Within N12-SX, the (100) surface of MgBaAsF (P4/nmm, #129) (10.9 Å film) is found to have a computed lowest direct bandgap of 2.001 eV.

The (101) surface of Ra2TeH2 (I4/mmm) (12.7 Å film) was studied in HSE06 hybrid DFT, where its computed lowest direct bandgap equals 2.157 eV.

The (100) surface of Hg₄CdSSe₄ (I4̄m2, #119) (8.6 Å film) was studied in HSE06 hybrid DFT, where its computed lowest direct bandgap equals 1.462 eV.

ZnCd₂SeTe₂ (Cm, #8) was studied in HSE03, where its computed lowest direct bandgap equals 1.367 eV.

The (010) surface of Al₂GaAs₂Sb (Imm2, #44) (18.5 Å film) was studied in HSE12s, where its computed lowest direct bandgap equals 1.754 eV.

Within HSE06 hybrid DFT, the (112̄0) surface of AuRbCsCl (R3m, #160) (9.6 Å film) is found to have a computed lowest direct bandgap of 3.198 eV.

The (010) surface of ZnPb₃STe₃ (Amm2, #38) (11.8 Å film) was studied in HSEsol, where its computed lowest direct bandgap equals 1.799 eV.

A sheet of TeAsI (P21/m) (1 layer) was studied in GW (G0W0@r2SCAN), where its computed lowest direct bandgap equals 2.114 eV.

Within HSE06 hybrid DFT, a (112̄0) slab of ZnHgS₂ (about 8 Å thick (on the ordered crystal's own axes)) is found to have a computed lowest direct bandgap of 2.428 eV.

The (010) surface of Cu₂MgSiSe₃Te (Cm, #8) (12.2 Å film) was studied in r2SCAN+SOC, where its computed lowest direct bandgap equals 1.851 eV.

Within HSE12s, a (110) film of Tl5BiTe4 (about 9 Å thick (on the ordered crystal's own axes), with Ag for the outermost Tl) is found to have a computed lowest direct bandgap of 1.395 eV.

half-Heusler IrTiAs was studied in GGA-PBEsol, where its computed lowest direct bandgap equals 0.888 eV.

Within GGA-PBEsol, tin(IV) sulfide (SnS₂) (I4̄2d, #122) is found to have a computed lowest direct bandgap of 1.751 eV. When SnS2 (CdI2 type (C6), P-3m1) is measured, the smallest direct gap is 2.88 eV (direct transition, optical absorption).

Within HSE06 hybrid DFT, the (010) surface of HgK₂Cl₄ (C2/m, #12) (8.3 Å film) is found to have a computed lowest direct bandgap of 4.409 eV.

SnPb₄Te₅ (I4/mmm, #139) was studied in HSE06 hybrid DFT, where its computed lowest direct bandgap equals 0.890 eV. Experimentally, Pb0.8Sn0.2Te (alloy, Fm-3m) has a band gap of 0.21 eV (300 K, p-type, electrolyte contact, near-surface region, capacitance-voltage extrapolation).

Within GGA-PBEsol, a (110) film of Yb2Si2O7 (about 11 Å thick) (remark: 4f levels left out) is found to have a computed lowest direct bandgap of 3.959 eV.

The (001) surface of lutetium scandate (LuScO₃) (Pnma, #62) (10.6 Å film) was studied in HSE06 hybrid DFT, where its computed lowest direct bandgap equals 4.969 eV.

Within GGA-PBEsol, the (112̄0) surface of TlCaSbCl₆ (P312, #149) (3.5 Å film) is found to have a computed lowest direct bandgap of 2.485 eV.

The (010) surface of Al₂InScN₄ (C2/m, #12) (6.1 Å film) was studied in HSE06 hybrid DFT, where its computed lowest direct bandgap equals 1.546 eV.

A sheet of CoTeI (P21/m) (1 layer) was studied in HSE06 hybrid DFT, where its computed lowest direct bandgap equals 1.808 eV.

The (010) surface of InGaSe3 (Cc) (11.9 Å film) was studied in SOGGA, where its computed lowest direct bandgap equals 1.201 eV.

The (100) surface of Al5P2As3 (C2) (4.4 Å film) was studied in HSE06 hybrid DFT, where its computed lowest direct bandgap equals 0.692 eV.

Within HISS, a two-dimensional (2D) nanosheet of SnPbS₂ (P2₁/c, #14) (3 layers) is found to have a computed lowest direct bandgap of 2.059 eV.

Within DFT-LDA, the (110) surface of rutile TiO2 (P42/mnm) (13.0 Å film) is found to have a computed lowest direct bandgap of 2.017 eV. In the lab, bulk TiO2 (rutile, P42/mnm) shows a smallest direct gap of 3.2 eV.

Within HSE06 hybrid DFT, AcCsTe₂ (R3̄m, #166) is found to have a computed lowest direct bandgap of 2.942 eV and a directionally averaged hole effective mass (harmonic mean) of 0.489 m₀.

Within HSE06 hybrid DFT, the (100) surface of Ga₅As₃Sb₂ (I4̄m2, #119) (6.2 Å film) is found to have a computed lowest direct bandgap of 0.907 eV. Experimentally, GaAs0.6Sb0.4 (alloy, F-43m) has a band gap of 0.95 eV (298 K, E0 transition; flash-evaporated films and bulk samples, optical measurement).

Within HSE12, the (100) surface of stannite-type HgCu₂GeS₄ (5.5 Å film) is found to have a computed lowest direct bandgap of 2.027 eV. When bulk HgCu2GeS4 (high-temperature orthorhombic, Pmn21) is measured, the band gap is 1.6 eV.

The (112̄0) surface of Ga₄HgP₄Se (R3m, #160) (7.8 Å film) was studied in HISS+SOC, where its computed lowest direct bandgap equals 2.675 eV.

The (010) surface of La₂LiSbO₆ (P2₁/c, #14) (11.5 Å film) was studied in HSEsol+SOC, where its computed lowest direct bandgap equals 4.074 eV.

Within HSE12+SOC, the (110) surface of calcium pyrotantalate (Ca₂Ta₂O₇) (C2/m, #12) (10.9 Å film) is found to have a computed lowest direct bandgap of 6.113 eV.

The (110) surface of Al₂PSb (Pmc2₁, #26) (10.6 Å film) was studied in HSE06 hybrid DFT, where its computed lowest direct bandgap equals 2.033 eV.

Within HISS, a (001) film of AuBiO2 (about 12 Å thick (on the ordered crystal's own axes), with Sb for the outermost Bi) is found to have a computed lowest direct bandgap of 3.027 eV.